First-principles data

r2SCAN meta-GGA run on Pd3BiTe (R3, no. 146) finished: ωln = 8.4 meV, London magnetic penetration depth of the defect-free crystal from r2SCAN = 60 nm, ξ0 (clean limit, r2SCAN) = 768 nm, twice the first moment of the Eliashberg function α²F(ω) in r2SCAN = 68 meV²
r2SCAN meta-GGA run on Sc3Ti5C8 (R-3m, no. 166) finished: ωln = 47.0 meV, London magnetic penetration depth of the defect-free crystal from r2SCAN = 40 nm, ξ0 (clean limit, r2SCAN) = 1543 nm, twice the first moment of the Eliashberg function α²F(ω) in r2SCAN = 1049 meV²